Simulation summary

According to SCAN+rVV10, Zr5Cu2Al in I4/mmm has a density of states within about 0.2 eV of the Fermi level of 0.770 states/eV per atom.